DFT results

Crystal & Symmetry & Case & Method & Result \\
\hline
Sb$_2$S$_3$ & - & 2D sheet, ε$_{biax}$ = -0.5% in plane & PET-OMat-S (machine-learned potential) & energy relative to the unstrained cell 0.342 meV/atom; mean in-plane stress, positive in tension -0.415 N/m \\
trigonal MgBrI & P3m1 & +1.6% uniaxial strain parallel to [11$\bar{2}$0] & PBE+D3(BJ) & energy relative to the unstrained cell 1.072 meV/atom; uniaxial stress, positive in tension 0.737 GPa \\